Calculated properties

| crystal | case | theory | remark | result |
|---|---|---|---|---|
| the reaction MoCp2Cl* + Al(CH3)3Cl* → Mo(CH3)Cp2Cl* + Al(CH3)2Cl* on Mo(110) | - | RPBE//rev-vdW-DF2 | a pose with a barely broken bond is lower; close to its periodic image, so may depend on the cell's size; the barrier may be far too high, as the path may not begin at the reactant's lowest pose; only an estimate, as no saddle converged | E_act vs. separately adsorbed reactants 2.66 eV |
| organosilicate glass (SiCOH) with CH2 as a quarter of its bridges (modelled as Si32C16O48H32) | one H2O molecule, at one cell's bottleneck, in a ring of 9 Si, 3 C and 6 O atoms, centred 0.74 Å from the nearest atom of the undisturbed glass, closest contact H to H 1.85 Å | PBE0-D3(BJ) on r2SCAN+rVV10 geometries | not checked against measurements; the glass is a bond-switching model | permeation energy barrier ΔE_perm (top of the easiest pathway through the glass, with the free gas as zero) 0.47 eV; diffusion barrier (highest point on the lowest-barrier path through the glass, relative to the lowest-energy site) 1.00 eV |
| low-density amorphous InGaZnO4 (5.24 g/cm³) | O atom (bonded to 1 In and 2 Ga; 3.25 Å from the defect) at interstitial H (charge +1; as a hydroxyl; nearest metals Ga at 2.3 Å, Zn at 2.6 Å, Zn at 2.8 Å, Ga at 3.3 Å and In at 3.5 Å) | LAK on r2SCAN geometries | such values missed their lab check; a learned potential made the glass | electric quadrupole coupling constant C_Q of the O-17 nucleus 4.13 MHz |
| amorphous SiO2 with 4.1 OH groups/nm² | N atom (in a molecule with no bond to the surface; bonded to H, C and Si) of intact adsorbed SiH2(NHtBu)2, θ = 0.69 nm⁻² | r2SCAN ΔSCF on r2SCAN+rVV10 geometries | not checked against measurements; one small patch, and a learned potential made the glass; the surface is metastable, as it has a lower form | core-level N 1s binding-energy shift (relative to N bonded to H, C and Si in gaseous SiH2(NHtBu)2) -0.14 eV; initial-state part of the N 1s shift (relative to N bonded to H, C and Si in gaseous SiH2(NHtBu)2) 0.56 eV; final-state (screening) part of the N 1s shift (relative to N bonded to H, C and Si in gaseous SiH2(NHtBu)2) -0.70 eV |
| the reaction MoO2Cl2* + H* → MoO2Cl* + HCl* on Si-terminated Mo5Si3(110) | - | rev-vdW-DF2 | - | Mo-Cl bond length in the transition state (breaking bond) 3.52 Å; Cl-H bond length in the transition state (forming bond) 1.30 Å; magnitude of the imaginary frequency at the transition state in the rigid-slab approximation 30 1/cm; net QTAIM charge on the adsorbate in the transition state -2.31 e; E_ZPE(TS) − E_ZPE(IS) -0.05 eV |
| [HfF4(H2O)2] in aqueous solution | octahedral, S = 0 | ωB97M-V/SMD//B3LYP-D4 with 12 explicit outer waters | - | total outer-water charge (IAO) 0.27 e |
| adsorbate-free Ir(111) | N atom (in C2H6NSi; bonded to 2 C and Si) of reacted SiH3(NMe2) (split into C2H6NSi (on Ir) and 3 × H (on Ir)), θ = 0.98 nm⁻² | RPBE ΔSCF on r2SCAN+rVV10 geometries | its lab check passed, but had no case like this; other products may be lower | N 1s core-level binding energy (CLBE, Fermi-level reference, aligned to one measured peak) 398.64 eV |
| antipolar orthorhombic (Pbca) HfO2 with La on 6.25% of the cation sites and compensating vacancies on 1.56% of the O sites, with the dopants filling adjacent cation planes in turn, normal to the polar phase's c axis | stress-free, Hf30La2O63 cell | DFT-r2SCAN | not checked against measurements | energy relative to the polar orthorhombic Pca2_1 phase -13.6 meV per formula unit |